Calculated properties

r2SCAN meta-GGA run on non-crystalline InGaZnO4, Zn atom (bonded to 3 O; to 4 O without the defect; 1.56 Å from the defect) at an O vacancy (charge 0; the missing O was bonded to 3 In and 1 Zn; nearest metals Zn at 1.6 Å, In at 1.6 Å, In at 2.3 Å, In at 2.5 Å and Ga at 3.6 Å) (remark: not checked against measurements; a learned potential made the glass; with the core hole its sign may differ) finished: initial-state zinc 1s core-electron binding energy minus its mean value in the film without defects = 0.83 eV, initial-state ΔBE(Zn 1s) vs. the same atom without the defect = 0.80 eV
r2SCAN meta-GGA run on amorphous In-Ga-Zn oxide (In:Ga:Zn = 2:2:1), Zn atom (bonded to 4 O; to 5 O without the defect; 2.48 Å from the defect) at interstitial H (charge -1; as H on metal; nearest metals Ga at 1.6 Å, Ga at 2.4 Å, Zn at 2.5 Å, Zn at 3.0 Å and In at 3.5 Å) (remark: not checked against measurements; a learned potential made the glass; usually not the lowest form at this charge; includes a lasting rearrangement of the glass; without the cell's charged background, about 0.2 eV higher per unit of positive charge; with the core hole its sign may differ) finished: initial-state zinc 1s core-electron binding energy minus its mean value in the film without defects = 0.12 eV, initial-state ΔBE(Zn 1s) vs. the same atom without the defect = -0.24 eV
r2SCAN meta-GGA run on amorphous Ga-Zn oxide (Ga:Zn = 1:5), Zn atom (bonded to 4 O; 3.91 Å from the defect) at interstitial H (charge -1; as H on metal; nearest metals Ga at 1.6 Å, Zn at 2.0 Å, Zn at 2.8 Å, Zn at 2.9 Å and Zn at 3.1 Å) (remark: not checked against measurements; a learned potential made the glass; usually not the lowest form at this charge; includes a lasting rearrangement of the glass; without the cell's charged background, about 0.2 eV higher per unit of positive charge; with the core hole its sign may differ) finished: initial-state zinc 1s core-electron binding energy minus its mean value in the film without defects = -0.46 eV, initial-state ΔBE(Zn 1s) vs. the same atom without the defect = -0.12 eV
r2SCAN meta-GGA run on a-In–Ga–Zn–O with cation ratio In:Ga:Zn = 1:3:6, Zn atom (bonded to 3 O; to 4 O without the defect; 2.73 Å from the defect) at interstitial H (charge -1; as H on metal; nearest metals Zn at 1.6 Å, Zn at 1.7 Å, Zn at 2.7 Å, Zn at 3.0 Å and Zn at 3.0 Å) (remark: not checked against measurements; a learned potential made the glass; usually not the lowest form at this charge; without the cell's charged background, about 0.2 eV higher per unit of positive charge; with the core hole its sign may differ) finished: initial-state zinc 1s core-electron binding energy minus its mean value in the film without defects = 0.83 eV, initial-state ΔBE(Zn 1s) vs. the same atom without the defect = 0.13 eV
r2SCAN meta-GGA run on a-In–Ga–Zn–O with cation ratio In:Ga:Zn = 1:1:2, Zn atom (bonded to 4 O; 3.71 Å from the defect) at an O vacancy holding one H (charge -1; as H on metal; the missing O was bonded to 1 In, 1 Ga and 2 Zn; nearest metals Zn at 2.0 Å, Ga at 2.0 Å, In at 2.1 Å, Zn at 2.3 Å and Zn at 3.4 Å) (remark: not checked against measurements; a learned potential made the glass; it may ionize in a larger cell; metals trap two of the electrons, and in HSE06 such forms are almost never as stable as charge +1; without the cell's charged background, about 0.2 eV higher per unit of positive charge; with the core hole its sign may differ) finished: initial-state zinc 1s core-electron binding energy minus its mean value in the film without defects = 0.27 eV, initial-state ΔBE(Zn 1s) vs. the same atom without the defect = 0.15 eV
r2SCAN meta-GGA run on amorphous In-Zn oxide (In:Zn = 1:2), Zn atom (neighbours O at 1.88, 1.98 and 2.01 Å; H at 1.68 Å; nearest metal Zn at 2.88 Å; 1.68 Å from the defect) at an O vacancy holding two H (charge 0; as two H on metals; the missing O was bonded to 4 In; nearest metals In at 2.3 Å, In at 2.6 Å, In at 2.6 Å, In at 2.8 Å and Zn at 3.0 Å) (remark: not checked against measurements; a learned potential made the glass; with the core hole its sign may differ) finished: initial-state zinc 1s core-electron binding energy minus its mean value in the film without defects = 0.33 eV, initial-state ΔBE(Zn 1s) vs. the same atom without the defect = 0.03 eV
r2SCAN meta-GGA run on a-In–Ga–Zn–O with cation ratio In:Ga:Zn = 1:1:4, Zn atom (bonded to 3 O; to 4 O without the defect; 1.82 Å from the defect) at an O vacancy (charge 0; the missing O was bonded to 4 Zn; nearest metals Zn at 1.7 Å, Zn at 1.8 Å, Zn at 2.0 Å, Zn at 2.1 Å and Zn at 2.8 Å) (remark: not checked against measurements; a learned potential made the glass; with the core hole its sign may differ) finished: initial-state zinc 1s core-electron binding energy minus its mean value in the film without defects = 0.75 eV, initial-state ΔBE(Zn 1s) vs. the same atom without the defect = 0.73 eV
r2SCAN meta-GGA run on amorphous InZnO_x (In/Zn = 1/1), Zn atom (bonded to 4 O; 2.36 Å from the defect) at interstitial H (charge -1; as a hydroxyl; nearest metals Zn at 2.4 Å, Zn at 2.4 Å, Zn at 2.5 Å, In at 2.7 Å and In at 3.0 Å) (remark: not checked against measurements; a learned potential made the glass; it may ionize in a larger cell; metals trap two of the electrons, and in HSE06 such forms are almost never as stable as charge +1; without the cell's charged background, about 0.2 eV higher per unit of positive charge; with the core hole its sign may differ) finished: initial-state zinc 1s core-electron binding energy minus its mean value in the film without defects = -0.22 eV, initial-state ΔBE(Zn 1s) vs. the same atom without the defect = -0.05 eV
r2SCAN meta-GGA run on a-In–Ga–Zn–O with cation ratio In:Ga:Zn = 3:1:2, Zn atom (bonded to 4 O; 3.29 Å from the defect) at interstitial H (charge -1; as a hydroxyl; nearest metals Zn at 2.2 Å, In at 2.4 Å, In at 2.6 Å, In at 2.7 Å and Ga at 3.0 Å) (remark: not checked against measurements; a learned potential made the glass; metals trap two of the electrons, and in HSE06 such forms are almost never as stable as charge +1; without the cell's charged background, about 0.2 eV higher per unit of positive charge; with the core hole its sign may differ) finished: initial-state zinc 1s core-electron binding energy minus its mean value in the film without defects = 0.02 eV, initial-state ΔBE(Zn 1s) vs. the same atom without the defect = 0.21 eV
r2SCAN meta-GGA run on amorphous InZnO_x (In/Zn = 1/5), Zn atom (bonded to 4 O; 3.99 Å from the defect) at an O vacancy (charge +2; the missing O was bonded to 4 Zn; nearest metals Zn at 2.1 Å, Zn at 2.5 Å, Zn at 2.6 Å, Zn at 2.7 Å and Zn at 3.7 Å) (remark: not checked against measurements; a learned potential made the glass; includes a lasting rearrangement of the glass; without the cell's charged background, about 0.2 eV higher per unit of positive charge; with the core hole its sign may differ) finished: initial-state zinc 1s core-electron binding energy minus its mean value in the film without defects = 0.18 eV, initial-state ΔBE(Zn 1s) vs. the same atom without the defect = -0.01 eV
r2SCAN meta-GGA run on amorphous GaZnO_x (Ga/Zn = 2/1), Zn atom (bonded to 4 O; 3.94 Å from the defect) at an O vacancy (charge 0; the missing O was bonded to 2 Ga and 2 Zn; nearest metals Ga at 1.4 Å, Ga at 1.6 Å, Zn at 2.1 Å, Zn at 2.6 Å and Ga at 3.4 Å) (remark: not checked against measurements; a learned potential made the glass; with the core hole its sign may differ) finished: initial-state zinc 1s core-electron binding energy minus its mean value in the film without defects = -0.27 eV, initial-state ΔBE(Zn 1s) vs. the same atom without the defect = -0.03 eV
r2SCAN meta-GGA run on amorphous In-Zn oxide (In:Zn = 1:3), Zn atom (neighbours O at 1.89, 1.90, 2.11 and 2.26 Å; nearest metal Zn at 2.85 Å; 3.63 Å from the defect) at interstitial H (charge +1; as a hydroxyl; nearest metals Zn at 2.1 Å, Zn at 2.4 Å, In at 2.6 Å, In at 2.7 Å and Zn at 2.7 Å) (remark: not checked against measurements; a learned potential made the glass; includes a lasting rearrangement of the glass; without the cell's charged background, about 0.2 eV higher per unit of positive charge; with the core hole its sign may differ) finished: initial-state zinc 1s core-electron binding energy minus its mean value in the film without defects = 0.82 eV, initial-state ΔBE(Zn 1s) vs. the same atom without the defect = 0.77 eV